Simulation summary

the rubidium magnesium cesium fluoride RbMgCsF4 in I4mm, #107 was studied in GGA-PBEsol, where its CBM effective mass equals 0.46 m_e.
Within HSE, Ge2Te5 in C2/m, #12 is found to have a CBM effective mass of 0.06 m_e.
Within r2SCAN+D3(BJ), AlInO6SnSr in R3, #146 is found to have a CBM effective mass of 0.37 m_e.
Within LDA, MgSe2Te2Zn3 in P3m1, #156 is found to have a CBM effective mass of 0.08 m_e.
B2CS in I-42d, #122 was studied in r²SCAN, where its CBM effective mass equals 0.35 m_e.
Within GGA-PBEsol, Ag2GeO3 in Cc is found to have a CBM effective mass of 0.52 m_e.
Within r2SCAN+D3(BJ)-ATM, HgLiNaSe4Si in I-4, #82 is found to have a CBM effective mass of 0.19 m_e.
Within HSE, the magnesium nickel oxide Mg5NiO6 in C2/m, #12 (remark: doubtful) is found to have a CBM effective mass of 4.35 m_e.
the gallium aluminum nitride Ga2Al3N5 in Imm2, #44 was studied in GGA-PBEsol, where its CBM effective mass equals 0.25 m_e.
Li2HgSnSSe3 in Cm was studied in GGA-PBEsol, where its CBM effective mass equals 0.14 m_e.
the sodium rubidium bismuth selenide NaRbBi2Se4 in C2, #5 was studied in PBEsol+D3(BJ), where its CBM effective mass equals 1.03 m_e.
the potassium barium tungsten oxide K2BaW2O8 in R-3m, #166 was studied in TPSS, where its CBM effective mass equals 0.51 m_e.
CaLi2S4Si in I-42m, #121 was studied in r²SCAN, where its CBM effective mass equals 0.48 m_e.
Br2I2In2KNa in P2/m, #10 was studied in GGA-PBEsol, where its CBM effective mass equals 0.37 m_e.
Ca3SSe2 in Immm, #71 was studied in r2SCAN-L (remark: doubtful), where its CBM effective mass equals 0.43 m_e.
Within LDA, BaMg2O8P2 in R-3, #148 is found to have a CBM effective mass of 0.44 m_e.
the strontium lanthanum tantalum oxide Sr2LaTaO6 in R-3, #148 was studied in MS1, where its CBM effective mass equals 0.77 m_e.
CaPb2Br6 in R-3m was studied in rVV10, where its CBM effective mass equals 0.40 m_e.
K2Cu2SeS in C2/m was studied in r²SCAN, where its CBM effective mass equals 0.16 m_e.
Within r²SCAN, As4BeCdSi2 in I-4, #82 is found to have a CBM effective mass of 0.26 m_e.
Zn4SSeTe2 in Cm was studied in N12, where its CBM effective mass equals 0.12 m_e.
Within OFR2, the barium palladium oxide BaPdO3 in C2/m, #12 (remark: doubtful) is found to have a CBM effective mass of 1.08 m_e.
Within GGA-PBEsol, the potassium zinc zirconium sulfide K2ZnZrS4 in P2/m, #10 is found to have a CBM effective mass of 0.50 m_e.
CsRb2I3 in P-3m1 was studied in LDA, where its CBM effective mass equals 0.29 m_e.
AgBS2 in I-42d, #122 was studied in LAK, where its CBM effective mass equals 0.41 m_e.
Within r²SCAN, Ag2CdSe4Si in I-42m, #121 is found to have a CBM effective mass of 0.12 m_e.
BiMg4N6Sb in Cm, #8 was studied in AM05, where its CBM effective mass equals 0.17 m_e.
Within r²SCAN, Cd2GeS4 in I-42m is found to have a CBM effective mass of 0.24 m_e.
Within AM05, the potassium sodium nitride KNa2N9 in C2/m, #12 (remark: doubtful) is found to have a CBM effective mass of 1.39 m_e.
Within r²SCAN, Ag2Ba2Br2SeTe in P4mm, #99 is found to have a CBM effective mass of 0.34 m_e.
Within r2SCAN+D3(BJ)-ATM, Cl2La2O6SSe in Pm, #6 (remark: doubtful) is found to have a CBM effective mass of 3.19 m_e.
Within GGA-PBEsol, PbLa2TiO6 in P21/c is found to have a CBM effective mass of 0.76 m_e.